{"compound": "Ga2AuCuO4", "space_group": "P-6m2, No. 187", "method": "r2SCAN", "highest polar longitudinal optical phonon frequency [1/cm]": 757}
{"compound": "TaScMg2O6", "space_group": "R3, No. 146", "method": "r2SCAN", "elastic tensor component C15 [GPa]": -6.9}
{"compound": "AlZnBS4", "space_group": "I-4, No. 82", "method": "r2SCAN", "square root of the c-axis mean-square displacement (MSD) of Zn at 298 K [Å]": 0.102, "Zn RMS displacement ⊥ c at 298 K [Å]": 0.094, "square root of the c-axis mean-square displacement (MSD) of Al at 298 K [Å]": 0.089, "Al RMS displacement ⊥ c at 298 K [Å]": 0.082, "square root of the c-axis mean-square displacement (MSD) of B at 298 K [Å]": 0.083, "B RMS displacement ⊥ c at 298 K [Å]": 0.088}
{"compound": "TiNb2O7", "space_group": "Cm", "system": "holes", "method": "r2SCAN with spin–orbit coupling", "remark": "The holes are so heavy that they may hop rather than move in bands, which the calculation assumes", "S at carrier concentration 1e+18 cm⁻³ and T = 900 K [μV/K]": 842, "S at carrier concentration 1e+19 cm⁻³ and T = 900 K [μV/K]": 643, "S at carrier concentration 1e+20 cm⁻³ and T = 900 K [μV/K]": 444, "S at carrier concentration 1e+21 cm⁻³ and T = 900 K [μV/K]": 240}
{"compound": "MoSr3O6", "space_group": "R-3, No. 148", "method": "r2SCAN", "mean force-constant self-term for Sr [N/m]": 136, "mean force-constant self-term for Mo [N/m]": 509, "mean force-constant self-term for O [N/m]": 172}
{"compound": "lisiguangite (PtCuBiS3)", "method": "r2SCAN", "elastic tensor component C11 [GPa]": 81.0, "elastic tensor component C12 [GPa]": 51.9, "elastic tensor component C13 [GPa]": 65.4, "elastic tensor component C22 [GPa]": 109, "elastic tensor component C23 [GPa]": 60.5, "elastic tensor component C33 [GPa]": 115}
{"compound": "defect chalcopyrite cadmium thiogallate", "system": "hole carriers", "method": "HSE06 with spin–orbit coupling", "S at carrier concentration 1e+18 cm⁻³ and T = 900 K [μV/K]": 801, "S at carrier concentration 1e+19 cm⁻³ and T = 900 K [μV/K]": 602, "S at carrier concentration 1e+20 cm⁻³ and T = 900 K [μV/K]": 404, "S at carrier concentration 1e+21 cm⁻³ and T = 900 K [μV/K]": 212}
{"compound": "barium dodecahydro-closo-dodecaborate", "space_group": "P31c, No. 159", "method": "r2SCAN", "band center of the strongest IR absorption [1/cm]": 2559, "maximum IR mode intensity [km/mol]": 2033, "ΣI_IR [km/mol]": 4850, "highest polar longitudinal optical phonon frequency [1/cm]": 2594}
{"compound": "In7Te10", "space_group": "R32", "method": "r2SCAN with spin–orbit coupling", "remark": "The undoped crystal's own electrons and holes change the coefficient by 10 μV/K or more up to 10¹⁸ per cm³ at 900 K, and the second set's often at heavier doping and lower temperature too. Those values hang on the gap, and on giving electrons and holes the same relaxation time. r2SCAN usually makes a gap too narrow. In the DFT code and without spin-orbit coupling, HSE06 gives these bands a gap of 1.72 eV", "undoped conductivity σ divided by scattering time τ at 600 K [×10¹⁸ per Ω m s]": 3.5e-05, "undoped conductivity σ divided by scattering time τ at 900 K [×10¹⁸ per Ω m s]": 0.0029}
{"compound": "ScSrAsH2", "space_group": "Cmcm, No. 63", "method": "r2SCAN", "lattice vibrational free energy at 50 K [meV/atom]": 85, "lattice vibrational free energy at 100 K [meV/atom]": 82, "lattice vibrational free energy at 200 K [meV/atom]": 71, "lattice vibrational free energy at 298 K [meV/atom]": 52, "lattice vibrational free energy at 600 K [meV/atom]": -37, "lattice vibrational free energy at 1000 K [meV/atom]": -208}
{"compound": "CuVP2O8", "space_group": "P21/m, No. 11", "method": "r2SCAN", "lattice vibrational free energy at 50 K [meV/atom]": 92, "lattice vibrational free energy at 100 K [meV/atom]": 91, "lattice vibrational free energy at 200 K [meV/atom]": 84, "lattice vibrational free energy at 298 K [meV/atom]": 71, "lattice vibrational free energy at 600 K [meV/atom]": 1, "lattice vibrational free energy at 1000 K [meV/atom]": -143}
{"compound": "In3AsTe3", "space_group": "Cm, No. 8", "method": "HSE06 with spin–orbit coupling", "conductivity-to-relaxation-time ratio (undoped, most conductive direction, 300 K) [×10¹⁸ per Ω m s]": 0.00097, "conductivity-to-relaxation-time ratio (undoped, most conductive direction, 600 K) [×10¹⁸ per Ω m s]": 0.11, "conductivity-to-relaxation-time ratio (undoped, most conductive direction, 900 K) [×10¹⁸ per Ω m s]": 0.64, "relaxation-time-normalized conductivity at 300 K (undoped, second-highest principal value) [×10¹⁸ per Ω m s]": 0.00058, "relaxation-time-normalized conductivity at 600 K (undoped, second-highest principal value) [×10¹⁸ per Ω m s]": 0.071, "relaxation-time-normalized conductivity at 900 K (undoped, second-highest principal value) [×10¹⁸ per Ω m s]": 0.45}